near-interfacial V_O defect containing 2 added F atoms, a-HfO2 on a-In2O3, 0.6 Å into the a-In2O3 from interface 1 | TASK (remark: one site in one model; the glass itself may hold the carrier; the same calculation in HSE06 missed its lab check) | transition level above valence band of amorphous In2O3 (+2/0) 0.10 eV